* BaIr intermetallic [R-3m, rhombohedral]: HSE net magnetic moment 0.4 μB/atom
* Ti3Cu4Si2 [P-62m], (10-10) surface, 10.5 Å film: GGA-PBEsol surface energy 2.5 J/m2
* RuCo2Ni2RhAl6 [Pmm2, orthorhombic]: GGA-PBEsol volume 12 Å³/atom
* cadmium copper oxide (CdCu2O3) [P2/m, monoclinic]: r²SCAN volume 12 Å³/atom
* FePTe [P21/c, monoclinic]: GGA-PBEsol volume 16 Å³/atom
* Hf2ZrS3Se3 [P31m, trigonal], 2D form, 1 ML: r²SCAN (remark: doubtful) electron affinity 5.1 eV
* Sc2Au3In intermetallic [P-3m1, trigonal], (10-10)-oriented surface, t_film = 12.3 Å: mBEEF (remark: doubtful: it includes the strain energy of another functional's geometry) surface energy 1.1 J/m2
* Sc3Ir2Sn [P4/mmm]: GGA-PBEsol volume 18 Å³/atom
* ordered Cd0.5Zn0.5Se [C2, monoclinic], Bi_Se center (next to 1 Cd and 3 Zn), substituted fraction x = 1/18: PET-OMat-S (machine-learned potential) substitution energy 2.6 eV
* Ca2O2Cl3 [C2/m], (010) surface, 6.0 Å film: GGA-PBEsol density of states within about 0.2 eV of the Fermi level 0.674 states/eV per atom
* lanthanum platinum zinc silicide (LaPt2ZnSi) [P4/nmm, tetragonal], neutral C_i center, calculated in a cell of 30 atoms: optB88-vdW density of states within about 0.4 eV of the Fermi level 0.544 states/eV per atom
* strontium tin selenide (Sr5SnSe6) [C2/m, monoclinic], (010)-oriented surface, t_film = 19.6 Å: LDA ionization energy 3.4 eV
* platinum ditelluride [C2/m, monoclinic], 2D form, 3 layers thick: r²SCAN+D3(BJ) density of states within about 0.2 eV of the Fermi level 0.190 states/eV per atom
* copper indium tungsten oxide (CuInW2O8) [P2, monoclinic], neutral V_W center (site 2 of 2), calculated in a cell of 24 atoms: WC (remark: doubtful: the moment doesn't fit the electron count, so bands are partly filled on this k-mesh) net spin moment of the cell 1.705 μB, largest spin moment on one atom 0.771 μB
* TiRu3Al2 intermetallic [Cmmm, orthorhombic], (010)-oriented surface, t_film = 19.0 Å: r²SCAN work function 4.7 eV
* Fe2NiGa [I4/mmm], (100) surface, 6.9 Å film: LDA (remark: doubtful: it includes the strain energy of another functional's geometry) surface energy 2.8 J/m2
* ordered MoSe1.5Te0.5 [Pm, monoclinic], 2D form, 2 layers thick: r²SCAN+D3(BJ) (remark: doubtful) work function 5.4 eV
* ytterbium ruthenium silicide (YbRu2Si2) [I4/mmm, tetragonal]: r²SCAN density 8.666 g/cm³, mean distance to the nearest neighbour 2.521 Å, shortest distance between two atoms 2.360 Å
* calcium magnesium copper phosphide (Ca3Mg2Cu2P4) [P-3m1, trigonal], neutral Ca_Mg center, calculated in a cell of 33 atoms: TASK computed widest gap near the Fermi level 0.917 eV, computed gap between filled and empty levels 0.917 eV
* ordered Si1.5Ge0.5C [P-4m2, tetragonal], neutral V_Ge center, 48-atom simulation cell, with respect to the elemental phases: HSE (remark: doubtful: it includes the strain energy of another functional's geometry) formation energy -1.4 eV
* Zr3AlC2 MAX phase: r²SCAN+SOC density of states within about 0.4 eV of the Fermi level 0.268 states/eV per atom
* (11-20)-oriented Ti4InGeN2 surface [P-6m2, hexagonal], t_film = 6.0 Å: vdW-DF3-opt1 work function 3.9 eV
* BaSr3Sb2O [I4mm, tetragonal]: HLE16 mean electronic relative permittivity 6.925, long-wavelength refractive index (mean over directions) 2.631
* barium ruthenium oxide (BaRu2O6) [P-31m, trigonal], Cl_O center, 5.56% Cl-doped: PBEsol+DMFT largest lasting moment of a d shell in the paramagnet 1.070 μB, largest instantaneous moment of a d shell 1.954 μB
* potassium titanium sulfide (KTiS2) [R3m, rhombohedral], (11-20)-oriented surface, t_film = 3.5 Å: GGA-PBEsol work function 3.1 eV
* wurtzite-stannite Ag2HgSnSe4, In_Ag center, substituted fraction x = 1/8: MACE-MPA-0 (machine-learned potential) substitution energy -0.4 eV
* Pd10Au2InBi3 intermetallic [Pmmm, orthorhombic]: PET-OMAD-S (machine-learned potential) volume 17 Å³/atom
* La2ScAg [P4mm], (110) surface, 20.1 Å film: GGA-PBEsol surface energy 0.9 J/m2
* beta-indium monoselenide [P63/mmc, hexagonal], W_Se center, substituted fraction x = 1/16: BEEF-vdW net spin moment of the cell 1.995 μB, largest spin moment on one atom 1.363 μB
* LaAgZn2 intermetallic [Pnma, orthorhombic], (100)-oriented surface, t_film = 10.5 Å: SevenNet-l3i5 (machine-learned potential) surface energy 0.7 J/m2
* Pd8AuIn2 [C2/m], (001) surface, 12.1 Å film: GGA-PBEsol work function 4.5 eV
* MgIn2HfO6 [R3], neutral In vacancy (site 1 of 2), 40-atom cell: r²SCAN net spin moment of the cell 3 μB, largest spin moment on one atom 0.665 μB